We ran r2SCAN+D3(BJ) on TeAs₂ (P3̄m1, no. 164) (+1.5% uniaxial strain along [1-100]) and found that its unit-cell parameter a is 3.958 Å, its unit-cell parameter c is 16.59 Å, its mass density is 6.201 g cm⁻³, its mean nearest-neighbour (NN) spacing is 2.712 Å, its shortest As–X distance (X in the first shell) is 2.573 Å and its longest As bond length in the first coordination shell is 2.963 Å.
When InFeIr2 (Fm-3m) is calculated with DFT (PBEsol), the net magnetization is 1.07 μB/atom.
When RuSe₄ (C2/m, no. 12) (-1.5% biaxial strain in the (001) plane) is calculated with r2SCAN+rVV10, the volume per atom is 20.8 A^3/atom.
We ran HSE06 hybrid DFT on Sn₄Pd₂Ni (Cm, no. 8) and found that its calculated band gap is 0.00 eV.
When TiHfN (P4/nmm, no. 129) is calculated with DFT-LDA, the calculated band gap is 0.00 eV.
We ran r2SCAN meta-GGA on ordered Cd₀.₅Hg₀.₂₅Zn₀.₂₅S (Pm, no. 6) (-1.5% biaxial strain in the (001) plane) and found that its calculated minimum direct band gap is 1.177 eV.
We ran RPA@r2SCAN on SnSe₂ (R3̄m, no. 166) and found that its ΔEf is -0.43 eV atom⁻¹. In the lab, SnSe2 (P-3m1) shows a formation enthalpy of -125 kJ/mol (298 K).
When AlMn₂ (I4/mmm, no. 139) (+1% biaxial strain in the (110) plane) is calculated with MACE-MPA-0 (machine-learned potential), the volume per atom is 11.8 A^3/atom.
When GeSi₅ (P2/c, no. 13) (+3% biaxial strain in the (001) plane, other dimensions held) is calculated with DFT (PBEsol) (remark: doubtful: the gap is so narrow that the bands may be inverted), the directionally averaged hole effective mass (harmonic mean) is 0.181 m_e.
When H₄GeNBr₃ (R3, no. 146) (on the lattice of H4GeNCl3) is calculated with OFR2, the lowest photon energy hν with α ≥ 10 μm⁻¹ is 2.270 eV, the R at 589 nm is 20.98 %, the index of refraction n for 589 nm light is 2.681, the k at 589 nm is 0.148, the index of refraction n for 193 nm light is 1.765 and the k at 193 nm is 0.946.
When BaAs₃ (P2₁/c, no. 14) is calculated with rMS-RPBEl (remark: doubtful), the directionally averaged hole effective mass (harmonic mean) is 0.969 m_e.
We ran PET-OMAD-S (machine-learned potential) on GaCa₂Te₄ (P2₁/m, no. 11) and found that its bulk modulus B0 is 32 GPa.